{"formula": "a free-standing (101) film of 5 cation layers cut from monoclinic (P21/c) Hf0.5Zr0.5O2", "case": "Hf and Zr in alternate planes, bare", "xc": "r²SCAN+rVV10", "remark": "not checked against measurements", "⟨d_bond⟩ in cation layer 1 from the higher-E_vac face [angstrom]": 2.034, "⟨d_bond⟩ in cation layer 2 from the higher-E_vac face [angstrom]": 2.076, "⟨d_bond⟩ in cation layer 3 from the higher-E_vac face [angstrom]": 2.143, "⟨d_bond⟩ in cation layer 4 from the higher-E_vac face [angstrom]": 2.109, "⟨d_bond⟩ in cation layer 5 from the higher-E_vac face [angstrom]": 2.031}